Simulation summary

crystal	space group	theory	energy of formation [eV per atom]
VAu	P4/nmm	MACE-MPA-0 (machine-learned potential)	-0.01